At the DFT-r2SCAN level, orthorhombic titanium nickel phosphide (TiNiP2) (space group Pnma) shows a nearest neighbours (Ni–P) of 2.27 Å and a nearest neighbours (Ti–P) of 2.46 Å.
At the DFT-r2SCAN level, tetragonal intermetallic Ba2RhAuGa (space group P4/nmm) shows a nearest neighbours (Rh–Ga) of 2.52 Å, a nearest neighbours (Ba–Au) of 3.22 Å and a nearest neighbours (Ba–Rh) of 3.36 Å.
According to DFT-r2SCAN, Y3AsP2 (space group I4/mmm) has a nearest neighbours (Y–P) of 2.83 Å and a nearest neighbours (Y–As) of 2.87 Å.
At the DFT-r2SCAN level, Y2O2(SO4) (space group I-42m) shows a nearest neighbours (S–O) of 1.47 Å and a nearest neighbours (Y–O) of 2.26 Å.
At the r2SCAN+rVV10 level, Sr4Te3Se (space group P2/c) shows a nearest neighbours (Sr–Se) of 3.19 Å and a nearest neighbours (Sr–Te) of 3.26 Å.
According to DFT-r2SCAN, rhombohedral intermetallic SrRh6Ga12 (space group R-3m) has a nearest neighbours (Rh–Ga) of 2.48 Å and a nearest neighbours (Sr–Ga) of 3.30 Å.
At the DFT-r2SCAN level, hexagonal hafnium gallium tin carbide (Hf4GaSnC2) (space group P-6m2) shows a nearest neighbours (Hf–C) of 2.27 Å, a nearest neighbours (Hf–Ga) of 2.92 Å and a nearest neighbours (Hf–Sn) of 3.06 Å.
According to DFT-r2SCAN, tetragonal intermetallic Mn2NiAl3 (space group P4/mmm) has a nearest neighbours (Ni–Al) of 2.48 Å and a nearest neighbours (Mn–Al) of 2.65 Å.
According to DFT-r2SCAN, monoclinic barium nickel arsenide (BaNi3As2) (space group C2/m) has a nearest neighbours (Ni–As) of 2.28 Å and a nearest neighbours (Ba–As) of 3.31 Å.
According to r2SCAN+rVV10, orthorhombic Ba7In2SbN2 (space group Cmmm) has a nearest neighbours (Ba–N) of 2.56 Å, a nearest neighbours (In–In) of 3.40 Å and a nearest neighbours (Ba–Sb) of 3.78 Å.
According to r2SCAN+rVV10, Sc5PTe5 (space group C2/m) has a nearest neighbours (Sc–P) of 2.61 Å and a nearest neighbours (Sc–Te) of 2.84 Å.
According to DFT-r2SCAN, La2Au3ZnSi4 (space group P-4m2) has a nearest neighbours (Au–Si) of 2.49 Å, a nearest neighbours (Zn–Si) of 2.57 Å and a nearest neighbours (La–Si) of 3.32 Å.
At the DFT-r2SCAN level, orthorhombic intermetallic CaMg4Cu (space group Pmma) shows a nearest neighbours (Mg–Cu) of 2.63 Å and a nearest neighbours (Ca–Cu) of 3.02 Å.
At the DFT-r2SCAN level, YAlSn2 (space group P4/mmm) shows a nearest neighbours (Al–Sn) of 3.21 Å and a nearest neighbours (Y–Sn) of 3.21 Å.
At the r2SCAN+rVV10 level, CsCeS2Cl (space group P21/m) shows a nearest neighbours (Ce–S) of 2.66 Å, a nearest neighbours (Ce–Cl) of 2.67 Å and a nearest neighbours (Cs–Cl) of 3.40 Å.
According to r2SCAN+rVV10, At2Br (space group C2) has a nearest neighbours (At–Br) of 2.78 Å and a nearest neighbours (At–At) of 3.03 Å.
According to DFT-r2SCAN, hexagonal intermetallic La5Mg (space group P-62m) has a nearest neighbours (La–La) of 3.45 Å and a nearest neighbours (La–Mg) of 3.53 Å.
According to DFT-r2SCAN, cubic intermetallic HfRuIrIn (space group F-43m) has a nearest neighbours (Hf–Ru) of 2.79 Å, a nearest neighbours (Ir–In) of 2.79 Å and a nearest neighbours (Ru–In) of 2.79 Å.
At the DFT-r2SCAN level, orthorhombic intermetallic Ti2RhCu3 (space group Fddd) shows a nearest neighbours (Cu–Cu) of 2.54 Å and a nearest neighbours (Ti–Rh) of 2.59 Å.
According to DFT-r2SCAN, monoclinic cesium thorium fluoride (Cs3ThF7) (space group Cm) has a nearest neighbours (Th–F) of 2.29 Å and a nearest neighbours (Cs–F) of 2.93 Å.
At the r2SCAN+rVV10 level, monoclinic (N2H6)(HPO3F)2 (space group C2/c) shows a nearest neighbours (H–O) of 1.01 Å, a nearest neighbours (N–H) of 1.05 Å, a nearest neighbours (P–O) of 1.50 Å and a nearest neighbours (P–F) of 1.57 Å.
At the r2SCAN+rVV10 level, C10H14O (space group Cmc21) shows a nearest neighbours (C–H) of 1.09 Å and a nearest neighbours (C–O) of 1.22 Å.
At the r2SCAN+rVV10 level, rhombohedral Li2MgGeBr6 (space group R3) shows a nearest neighbours (Mg–Br) of 2.64 Å, a nearest neighbours (Li–Br) of 2.65 Å and a nearest neighbours (Ge–Br) of 2.75 Å.
According to DFT-r2SCAN, monoclinic intermetallic CrPd8Au2 (space group C2/m) has a nearest neighbours (Cr–Pd) of 2.72 Å, a nearest neighbours (Pd–Pd) of 2.72 Å and a nearest neighbours (Pd–Au) of 2.78 Å.